Simulation summary

rhombohedral Mo2B9P13 (R3m, No. 160); r²SCAN; volume: 12.8 Å³ per atom
SnGe9 (I-4); r²SCAN; volume: 23.9 Å³ per atom
triclinic Mg3W4O16 (P1, No. 1); r²SCAN+U; volume: 11.7 Å³ per atom
tetragonal LiBaAgTe2 (I-4m2, No. 119); r²SCAN+rVV10; volume: 28.8 Å³ per atom
orthorhombic CsGdI4 (Pbcm, No. 57); r²SCAN; volume: 48.5 Å³ per atom
Ca2O(O2) (P2/c); r²SCAN+rVV10; volume: 13.4 Å³ per atom
triclinic Sr5Ni8Co10O36 (P-1, No. 2); r²SCAN+U; volume: 12.0 Å³ per atom
trigonal Sr18Zn35Si3P34 (P3m1, No. 156); LAK; volume: 21.3 Å³ per atom
triclinic WP12O24 (P-1, No. 2); r²SCAN; volume: 12.7 Å³ per atom
trigonal MnReAsO7 (P-3, No. 147); r²SCAN+U+rVV10; volume: 12.7 Å³ per atom
orthorhombic Rb2CdO2 (Pbcn, No. 60); r²SCAN; volume: 21.2 Å³ per atom
trigonal TmCu3I3Cl3 (P-31m, No. 162); r²SCAN; volume: 29.6 Å³ per atom